Simulation summary

Ag₃Br₄ (R3̄m)
functional: r2SCAN+rVV10
theoretical density: 6.10 g/cm3
formation energy ΔE_cp relative to the most competing phases: 36 meV/atom
energy of cohesion: 2.57 eV/atom
D(E_F): 1.07 per eV per atom

beryllium fluoride (BeF₂) (Cm)
functional: r2SCAN+rVV10
theoretical density: 1.68 g/cm3
formation energy ΔE_cp relative to the most competing phases: 29 meV/atom
energy of cohesion: 5.38 eV/atom
measured: BeF2 (amorphous): density = 1.986 g/cm³ (298 K); BeF2 (cristobalite): cohesive energy = 4.94 eV per atom

AgIn26As26I (F-43m)
functional: HSEsol
theoretical density: 5.69 g/cm3
formation energy ΔE_cp relative to the most competing phases: 39 meV/atom

TcReMoSr₂TlO₁₂ (P2/c)
functional: DFT (r2SCAN)
theoretical density: 5.61 g/cm3
formation energy ΔE_cp relative to the most competing phases: 9 meV/atom
energy of cohesion: 5.51 eV/atom

InPb₂Te₂I (Cmcm)
functional: r2SCAN+rVV10
theoretical density: 7.30 g/cm3
energy of cohesion: 3.01 eV/atom

Mn₇Y₈LuO₂₄ (P1̄)
functional: r2SCAN+U
theoretical density: 5.91 g/cm3
formation energy ΔE_cp relative to the most competing phases: 30 meV/atom

IrBa₄O₆ (R3̄c)
functional: DFT (r2SCAN)
theoretical density: 7.26 g/cm3
formation energy ΔE_cp relative to the most competing phases: -9 meV/atom
energy of cohesion: 5.32 eV/atom

BeCuAgSiTe₄ (I4̄)
functional: r2SCAN+rVV10
theoretical density: 5.71 g/cm3
formation energy ΔE_cp relative to the most competing phases: 13 meV/atom
energy of cohesion: 3.43 eV/atom

Rh₆Mn₄O₁₉ (P1̄)
functional: DFT (r2SCAN)
theoretical density: 6.56 g/cm3
formation energy ΔE_cp relative to the most competing phases: 35 meV/atom
energy of cohesion: 4.78 eV/atom
D(E_F): 0.19 per eV per atom

Co₂FeTa (P4/mmm)
functional: DFT (r2SCAN)
theoretical density: 11.33 g/cm3
energy of cohesion: 5.68 eV/atom
D(E_F): 0.429 per eV per atom

Ba3PtTe2 (Fddd)
functional: DFT (r2SCAN)
theoretical density: 5.95 g/cm3
formation energy ΔE_cp relative to the most competing phases: 84 meV/atom
energy of cohesion: 4.35 eV/atom

InIrCa₄ (F4̄3m)
functional: DFT (PBEsol)
theoretical density: 4.59 g/cm3
formation energy ΔE_cp relative to the most competing phases: 40 meV/atom
D(E_F): 0.62 per eV per atom

Zr₈N₇ (Fm3̄m)
functional: DFT (r2SCAN)
theoretical density: 7.11 g/cm3
formation energy ΔE_cp relative to the most competing phases: 12 meV/atom
energy of cohesion: 7.10 eV/atom
D(E_F): 0.44 per eV per atom

Ga₂Ta₄C₃ (P3̄m1)
functional: DFT (r2SCAN)
theoretical density: 12.42 g/cm3
formation energy ΔE_cp relative to the most competing phases: 32 meV/atom
energy of cohesion: 7.23 eV/atom
D(E_F): 0.25 per eV per atom

CuGa2O3(OH) (P21/c)
functional: r2SCAN+D4
theoretical density: 5.72 g/cm3
formation energy ΔE_cp relative to the most competing phases: 18 meV/atom

barium germanate (BaGeO₃) (Pnma)
functional: DFT (r2SCAN)
theoretical density: 5.19 g/cm3
energy of cohesion: 5.32 eV/atom
measured: BaGeO3 (hexagonal): density = 4.73 g/cm³

B-type lutetium pyrosilicate
functional: DFT (r2SCAN)
theoretical density: 6.78 g/cm3
energy of cohesion: 6.90 eV/atom
measured: Lu2Si2O7 (thortveitite type, monoclinic, C2/m): density = 6.23 g/cm³

PdTa₁₁ (Cmmm)
functional: DFT (r2SCAN)
theoretical density: 16.09 g/cm3
energy of cohesion: 7.70 eV/atom
D(E_F): 0.807 per eV per atom

Mo₃BaTe₃ (P6₃/m)
functional: r2SCAN+rVV10
theoretical density: 7.39 g/cm3
formation energy ΔE_cp relative to the most competing phases: 52 meV/atom
energy of cohesion: 4.69 eV/atom
D(E_F): 0.42 per eV per atom

Nb₃Se₈I₄ (P2/m)
functional: r2SCAN+rVV10
theoretical density: 5.16 g/cm3
formation energy ΔE_cp relative to the most competing phases: 40 meV/atom
energy of cohesion: 3.82 eV/atom

HfSrSb₂ (R3̄m)
functional: DFT (r2SCAN)
theoretical density: 7.03 g/cm3
formation energy ΔE_cp relative to the most competing phases: -31 meV/atom
energy of cohesion: 4.24 eV/atom
D(E_F): 0.16 per eV per atom

Ti₆Sc₁₃RbS₃₂ (P1̄)
functional: r2SCAN+rVV10
theoretical density: 2.85 g/cm3
formation energy ΔE_cp relative to the most competing phases: 45 meV/atom
energy of cohesion: 5.45 eV/atom

TaAsO₄ (Pca2₁)
functional: DFT (r2SCAN)
theoretical density: 5.99 g/cm3
energy of cohesion: 5.95 eV/atom

C₆H₁₂P₆O₂N₈Cl₆ (P1̄)
functional: r2SCAN+rVV10
theoretical density: 2.04 g/cm3
formation energy ΔE_cp relative to the most competing phases: 159 meV/atom
energy of cohesion: 4.19 eV/atom